First-principles data

Formula & Symmetry & Case & Functional & Adsorption energy of CO predicted by a machine-learned interatomic potential on its own optimized structure, with no DFT optimization [eV] \\
\hline
ScTi$_{2}$N$_{2}$ & Immm & (103) face & learned potential, on a structure that it relaxed and DFT didn't & -2.72 \\
tetragonal B₂Co₂Nd(100) & I4/mmm & - & learned potential, on a structure that it relaxed and DFT didn't & -1.87 \\
Ir2B & P63/mmc & (0001) surface & learned potential, on a structure that it relaxed and DFT didn't & -1.94 \\
ZnTi$_{3}$N$_{2}$ & P6$_{3}$/mmc & (0001) face & learned potential, on a structure that it relaxed and DFT didn't & -2.65 \\
Zr$_{10}$In$_{3}$Sb$_{3}$ & Fmm2 & (111) face & learned potential, on a structure that it relaxed and DFT didn't & -3.62 \\
Ta$_{2}$Ni$_{3}$Ru$_{3}$ & Pmmm & (001) face & learned potential, on a structure that it relaxed and DFT didn't & -1.93 \\
HfZrNiP & P2$_{1}$/m & (001) face & learned potential, on a structure that it relaxed and DFT didn't & -1.90 \\
Zr$_{2}$TiC$_{3}$ & P-3m1 & (10-12) face & learned potential, on a structure that it relaxed and DFT didn't & -1.62 \\